DFT results

cubic Ag7Pt intermetallic [Fm-3m, no. 225] / r2SCAN / EPC constant λ: 0.094 / 300 K electron mean free path: 57.42 nm